DFT results

Formula  Symmetry  System  Theory  a_iso(¹⁴N) [MHz]  Axial part b of the ¹⁴N hyperfine interaction (A∥ = a_iso + 2b) [MHz]  C_Q(¹⁴N) [MHz]  net unpaired spin inside the atomic Voronoi polyhedron [electrons]
wurtzite AlN  P63mc  Au on Al's site, charge 0, spin 1, about C1 symmetry, nucleus: N with 3 Al at 1.83 to 1.88 Å and 1 Au at 2.12 Å, 2.12 Å from the atom with the most spin  DD-PBE0 on HSE06 geometries  4.09  4.46  2.62  0.207
wurtzite GaN  P63mc  Fe on Ga's site next to O on N's site, charge +1, spin 5/2, about Cs symmetry, nucleus: N with 1 Fe at 1.94 Å and 3 Ga at 1.95 to 1.96 Å, 1.94 Å from the atom with the most spin, mean of 2 alike  PBEsol on HSE06 geometries  3.86  0.98  -0.67  0.224